According to RPBE, TiTaAlC (No. 186) has a density of states within about 0.4 eV of the Fermi level of 0.334 states/eV per atom. According to optB88-vdW, Cu6SbAsSe8 (No. 38) (biaxial ε∥ = +1.5%, (001) plane) has a density of states within about 0.4 eV of the Fermi level of 0.505 states/eV per atom, an energy relative to the unstrained cell of 1.856 meV/atom and a mean in-plane stress, positive in tension of 0.779 GPa. According to PBEsol, Fe3Se4 (C2/m) (no spin) has a density of states within about 0.4 eV of the Fermi level of 0.931 states/eV per atom and an energy relative to the ferromagnetic start of 0.10 meV per Fe atom. According to PW91, HfWO4 (No. 7) (uniaxially strained by +3% along [001], zero transverse strain) has a density of states within about 0.4 eV of the Fermi level of 0.367 states/eV per atom. At the r2SCAN level, Ta2NbN3 (No. 143) (-2.4% uniaxial strain parallel to [11-20]) (remark: doubtful: the average over energy may be far from the value at the Fermi level itself, and can even change the other way) shows a density of states within about 0.4 eV of the Fermi level of 0.111 states/eV per atom. At the PBE level, Ni8Ge3Si (Imm2) (at 12 GPa) shows a density of states within about 0.4 eV of the Fermi level of 0.499 states/eV per atom. According to PBEsol, PtNiSi2 (No. 4) (biaxial ε∥ = +1%, (001) plane) has a density of states within about 0.4 eV of the Fermi level of 0.286 states/eV per atom and a mean in-plane stress, positive in tension of 2.088 GPa. According to LDA, NbMo2ReS8 (P3m1) has a density of states within about 0.4 eV of the Fermi level of 0.391 states/eV per atom. At the rVV10 level, ZrMo3Te8 (No. 6) (-1.2% uniaxial strain parallel to [001]) shows a density of states within about 0.4 eV of the Fermi level of 0.525 states/eV per atom, an energy relative to the unstrained cell of 0.437 meV/atom and a uniaxial stress, positive in tension of -0.518 GPa. At the PBEsol level, HgBa2Ca2Zn3O8 (No. 123) (-0.8% uniaxial strain parallel to [100]) shows a density of states within about 0.4 eV of the Fermi level of 0.134 states/eV per atom, an energy relative to the unstrained cell of 0.340 meV/atom and a uniaxial stress, positive in tension of -0.789 GPa. According to PBEsol, Co3NiSi8 (No. 139) ((001)-plane biaxial strain: +2.25%, cell clamped out of plane) has a density of states within about 0.4 eV of the Fermi level of 0.284 states/eV per atom, an energy relative to the unstrained cell of 15.17 meV/atom and a mean in-plane stress, positive in tension of 8.298 GPa. According to GFN1-xTB (tight binding), Mo6PbS8 (R-3) (+1.5% biaxial strain in the (0001) plane) has a density of states within about 0.4 eV of the Fermi level of 0.633 states/eV per atom, an energy relative to the unstrained cell of 4.132 meV/atom and a mean in-plane stress, positive in tension of 2.048 GPa. At the LDA (VWN) level, TiP (Fm-3m) (started as C2/m) shows a density of states within about 0.4 eV of the Fermi level of 0.635 states/eV per atom. According to r2SCAN, TiMo2NbO8 (No. 71) (lattice fixed to that of TiV2NbO8) has a density of states within about 0.4 eV of the Fermi level of 0.414 states/eV per atom. According to rSCAN, Ta5VN6 (No. 174) has a density of states within about 0.4 eV of the Fermi level of 0.157 states/eV per atom. According to r2SCAN, TiV2NbO8 (Cmmm) (+2.4% biaxial strain in the (100) plane, other dimensions held) has a density of states within about 0.4 eV of the Fermi level of 0.319 states/eV per atom, a spin polarisation near the Fermi level of 99.75 %, a largest spin moment on one atom of 1.177 μB and a mean in-plane stress, positive in tension of 13.37 GPa.